When Lu2WMo (P4mm, no. 99) is calculated with DFT-HSE06, the density of states within about 0.2 eV of the Fermi level is 0.526 states/eV per atom and the mean Fermi velocity is 4.747 10⁵ m/s.
We ran r2SCAN+D3(BJ)-ATM on scheelite-type LaAsO4 (external pressure of 1.5 GPa) and found that its volume is 13.1 Å³/atom.